First-principles data

Compound & Case & Theory & Remark & Forward barrier [eV] & Reverse barrier [eV] & Reaction energy (final less initial state) [eV] \\
\hline
normal Si–Si bond in the vicinity of the Si(001)-SiO$_{2}$ interface (model no. 2) & 1.9 Å into the Si from interface 1, total charge 0, reaction: Si-Si + H2 → Si-H + H-Si & RPBE & one path at one site in one model; not checked against measurements & 1.81 & 1.69 & 0.12 \\
trivalent silicon defect bonded to three carbon atoms near the interface of SiO$_{2}$ on the polar faces of 4H-SiC & 0.8 Å into the 4H-SiC from interface 1, the Si face, (0001), of 4H-SiC against SiO2, total charge 0, reaction: Si-H + H2O → Si-OH + H2 & RPBE & one path at one site in one model; not checked against measurements & 1.90 & 1.86 & 0.04 \\